Simulation summary

With PBEsol, we obtain for monoclinic Na3Li2ReO6 in C2 (remark: doubtful) a hole conductivity effective mass (directional harmonic mean) of 6.120 m0. With PBEsol, we obtain for orthorhombic Pb3SSe2 (010) in Immm (slab thickness = 6.0 Å) an IP of 4.39 eV.